DFT results

1. Ti2FeIrSb2 (#160): r2SCAN meta-GGA mean atoms-in-molecules (AIM) charge on Ti 1.39 e, mean atoms-in-molecules (AIM) charge on Fe -0.62 e, mean atoms-in-molecules (AIM) charge on Ir -1.64 e, mean atoms-in-molecules (AIM) charge on Sb -0.26 e
2. NbMoGaC (#164): r2SCAN meta-GGA Fermi-level density of states 0.46 per eV per atom